formula  space group  system  method  remark  surface energy [J/m2]
SrVZnF6  #149  (11-20) surface plane, 8.1 Å thin film  HISS  doubtful: it includes the strain energy of another functional's geometry  0.63
SrNiCu2  #166  (10-10) surface plane, 7.1 Å thin film  GGA-PBEsol  -  1.41
Cr2Ag2SbS6  #12  (0 1 0) surface plane, 10.7 Å thin film  PBEsol+U+SOC  doubtful: it includes the strain energy of another functional's geometry  0.57
TaNb2Mo3  #123  (1 1 0) surface plane, 6.8 Å thin film  r2SCAN+SOC  doubtful: it includes the strain energy of another functional's geometry  2.90